Calculated properties

1. amorphous indium zinc oxide with an atomic In:Zn ratio of 1:1, O atom (bonded to 3 In and 1 Zn at 2.02 to 2.31 Å), no defects, quench #2: r2SCAN with semicore states (remark: such values missed their lab check; a learned potential made the glass) ¹⁷O C_Q -1.89 MHz
2. thermal ALD of RuSi on Ru/Si-terminated CsCl-type RuSi(110) from Ru(EtCp)2, then SiCl4, then H2, doses: 10 Pa for 2 s then 100 Pa for 10 s then 100 Pa for 10 s, with 5 s purges: a mean-field microkinetic model on rev-vdW-DF2 (worse than guessing on published processes) (remark: this model missed its lab check; growth from the precursor alone may be false; the model has no sink for the precursor's carbon, so any that stays limits growth; some by-products' volatility is assumed; no growth of RuSi, with solid SiC favoured; that may be false, as this functional puts deposition too far uphill) net growth per cycle (GPC) of Ru at 200 °C 0.00 atoms/nm², net growth per cycle (GPC) of Si at 200 °C 0.00 atoms/nm², net growth per cycle (GPC) of Ru at 300 °C 0.00 atoms/nm², net growth per cycle (GPC) of Si at 300 °C 0.0065 atoms/nm²
3. gaseous SbF4⁻, singlet, anion of: antimony tetrafluoride: ωB97X-D3(BJ) zero-point energy 0.194 eV, lowest vibrational frequency in the harmonic approximation 113 cm^-1, highest harmonic frequency 604 cm^-1
4. Σ5 (210)[001] symmetric tilt grain boundary in diamond-cubic Si: r²SCAN maximum interstitial hole radius (hole center to nearest nucleus) 2.53 Å
5. Zn,O-codoped wurtzite Al0.75Sc0.25N with 8.33% of the cation sites occupied by Zn and 8.33% of the anion sites by O, zero external stress, random alloy modelled by one Al32Sc12Zn4N44O4 SQS, no domain walls: GGA-PBEsol (remark: the same calculation in r2SCAN+rVV10 missed its lab check) piezoelectric strain coefficient d33 20.3 pm/V, piezoelectric strain coefficient d31 -7.5 pm/V, piezoelectric strain coefficient d15 -3.2 pm/V, d33,f with in-plane substrate clamping, along c 11.56 pm/V
6. Ru(0001) with a quarter monolayer of atomic oxygen adsorbed at hcp hollows in a (2×2) arrangement, O atom (bonded to S, and to Ru of the surface) of intact adsorbed MeSO3H, coverage 0.99 × 10¹⁴ cm⁻²: PBEsol ΔSCF on r2SCAN+rVV10 geometries (remark: its lab check passed, but had no case like this; at best metastable, as a reacted form is lower) BE(O 1s) relative to the Fermi edge with single-line experimental calibration 532.03 eV
7. indium gallium zinc oxide (P2/m), P_O, no cation disorder, O site with first shell of 2 Ga + 2 Zn at mean distance 2.03 Å, net spin moment 1 μB in charge state +2 and 0 μB in charge state +1: HSE (remark: one charge is never the lowest (negative U)) mass-weighted atomic displacement between the relaxed +2 and +1 charge states 3.18 amu^½ Å, maximum displacement of any atom between the q = +2 and q = +1 geometries 0.14 Å
8. SiO2 on the polar faces of 4H-SiC, Si atom (bonded to 1 F at 1.59 Å and 3 C at 1.86 to 1.89 Å; bonded to the added F; 0.8 Å into the 4H-SiC from the interface at the Si face (0001) of 4H-SiC) at a Si dangling bond (backed by three C) with added F (charge 0; 0.1 Å into the 4H-SiC from the interface at the Si face (0001) of 4H-SiC) in a stack: HSE (remark: one small model of the interface) ground-state IAO charge of Si 1.34 e
9. oxygen-deficient La-doped rutile TiO2 (2 Ti-site La and 1 O vacancy in 12 f.u.), stress-free P1 cell, most stable atomic arrangement found, axes from the ideal rutile unit cell (a ≤ b): GGA-PBEsol (remark: not checked against measurements; the rutile cell is probably only metastable; the rutile cell is partly reconstructed; the rutile cell can't hold a distortion that may lower it; an anion lies between two sites, so this means little; undoped rutile TiO2 comes out much too soft; includes local shifts around the defects) average polar shift of Ti in the a direction 0.123 Å, avg. Ti polar shift ∥ b 0.142 Å, avg. Ti polar shift ∥ c 0.084 Å
10. beta-trisilicon tetranitride, O_i, charge +1, spin 1/2, about C1 symmetry, nucleus: N with 1 O at 1.30 Å and 2 Si at 1.80 Å, with the most spin: PBEsol on HSE06 geometries ¹⁴N Fermi contact hyperfine constant 15.1 MHz, dipolar hyperfine coupling T of ¹⁴N (A∥ = A_iso + 2T) 25.8 MHz, CQ(¹⁴N) 4.57 MHz, N↑ − N↓ in the atom's Voronoi cell 0.464 electrons
11. gas-phase dissociative electron attachment e⁻ + GeMe3(OMe) → GeMe3⁻ + OCH3: ωB97M-V//ωB97X-D3(BJ) (remark: not checked against measurements) thermochemical threshold at 0 K 2.75 eV
12. neutral O atom interacting with a neutral Sr atom in vacuum, energy: CM frame, scattering: classical, potential: repulsive part, state: lowest found: scalar-relativistic r2SCAN (remark: not checked against measurements) diffusion cross section at 100 eV 2.61 Å², diffusion cross section at 300 eV 1.60 Å², diffusion cross section at 1000 eV 0.770 Å², diffusion cross section at 3000 eV 0.341 Å²